Simulation summary

Al4 As3 Ga2 Sb3 [Pm] by PBE+D3(BJ) => volume 26 Å3/atom
TaNb3O10 [Cm] by SevenNet-l3i5 (machine-learned potential) => volume 14 Å3/atom
Nb1 Te4 W1 [Pmn2_1] by PBE => volume 28 Å3/atom
TaW2Mo2 [Fmm2] by EAM (force field) => volume 16 Å3/atom
Li3Ag2F5 [Immm] by PBE => volume 12 Å3/atom
Zr4S5O3 [Pm] by SevenNet-l3i5 (machine-learned potential) => volume 20 Å3/atom
Cd2 Mg1 Te3 [I-4m2] by r2SCAN => volume 35 Å3/atom
As2 Ga1 In2 P1 [P3m1] by MACE-MPA-0 (machine-learned potential) => volume 27 Å3/atom